Simulation summary

When HI on Ru(0001) is calculated with RPBE//rev-vdW-DF2 (remark: the same calculation in rev-vdW-DF2 missed its lab check on binding energies; some starts fell apart, so it may be short-lived), the harmonic Gibbs free energy of adsorption at 10 Pa and 200 °C is 0.87 eV, the harmonic Gibbs free energy of adsorption at 10 Pa and 300 °C is 1.08 eV and the harmonic Gibbs free energy of adsorption at 10 Pa and 400 °C is 1.29 eV.
When cyclo[C(CH2CH3)CH2CH2CHCHCH]* on Mo(110) is calculated with optB88-vdW//rev-vdW-DF2 (remark: the same calculation in rev-vdW-DF2 missed its lab check on binding energies), the harmonic Gibbs free energy of adsorption at 10 Pa and 200 °C is -1.17 eV, the harmonic Gibbs free energy of adsorption at 10 Pa and 300 °C is -0.86 eV and the harmonic Gibbs free energy of adsorption at 10 Pa and 400 °C is -0.56 eV.
When MoOCl2 on Si-terminated hexagonal MoSi2(10-11) is calculated with r2SCAN+rVV10//rev-vdW-DF2 (remark: the same calculation in rev-vdW-DF2 missed its lab check on binding energies), the harmonic Gibbs free energy of adsorption at 10 Pa and 200 °C is -2.86 eV, the harmonic Gibbs free energy of adsorption at 10 Pa and 300 °C is -2.55 eV and the harmonic Gibbs free energy of adsorption at 10 Pa and 400 °C is -2.25 eV.
We ran r2SCAN+rVV10//rev-vdW-DF2 on CH3CH2CH3 adsorbed on Si/Ti-terminated C54-TiSi2(131) (axes a < b < c) (remark: the same calculation in rev-vdW-DF2 missed its lab check on binding energies) and found that its harmonic Gibbs free energy of adsorption at 10 Pa and 200 °C is 0.40 eV, its harmonic Gibbs free energy of adsorption at 10 Pa and 300 °C is 0.63 eV and its harmonic Gibbs free energy of adsorption at 10 Pa and 400 °C is 0.85 eV.
We ran rev-vdW-DF2 on SiH3Cl adsorbed on the NiSi (010) facet terminated by nickel and silicon (b axis shortest, c axis longest) (remark: this method missed its lab check on binding energies; some starts fell apart, so it may be short-lived) and found that its harmonic Gibbs free energy of adsorption at 10 Pa and 200 °C is 0.26 eV, its harmonic Gibbs free energy of adsorption at 10 Pa and 300 °C is 0.51 eV and its harmonic Gibbs free energy of adsorption at 10 Pa and 400 °C is 0.75 eV.
We ran r2SCAN+rVV10//rev-vdW-DF2 on CH3CH2CH3 on W(110) (remark: the same calculation in rev-vdW-DF2 missed its lab check on binding energies) and found that its harmonic Gibbs free energy of adsorption at 10 Pa and 200 °C is 0.60 eV, its harmonic Gibbs free energy of adsorption at 10 Pa and 300 °C is 0.82 eV and its harmonic Gibbs free energy of adsorption at 10 Pa and 400 °C is 1.04 eV.
We ran rev-vdW-DF2 on Al(N(CH3)2)I2/Al3Sc(111) (Al/Sc-terminated) (remark: this method missed its lab check on binding energies) and found that its harmonic Gibbs free energy of adsorption at 10 Pa and 200 °C is -0.99 eV, its harmonic Gibbs free energy of adsorption at 10 Pa and 300 °C is -0.71 eV and its harmonic Gibbs free energy of adsorption at 10 Pa and 400 °C is -0.43 eV.
When PH3 on Rh(211) is calculated with RPBE//rev-vdW-DF2 (remark: the same calculation in rev-vdW-DF2 missed its lab check on binding energies), the harmonic Gibbs free energy of adsorption at 10 Pa and 200 °C is -0.02 eV, the harmonic Gibbs free energy of adsorption at 10 Pa and 300 °C is 0.20 eV and the harmonic Gibbs free energy of adsorption at 10 Pa and 400 °C is 0.42 eV.
We ran rev-vdW-DF2 on CuCl* on Al-terminated θ-CuAl2(001) (remark: this method missed its lab check on binding energies; some starts fell apart, so it may be short-lived) and found that its harmonic Gibbs free energy of adsorption at 10 Pa and 200 °C is -2.13 eV, its harmonic Gibbs free energy of adsorption at 10 Pa and 300 °C is -1.89 eV and its harmonic Gibbs free energy of adsorption at 10 Pa and 400 °C is -1.65 eV.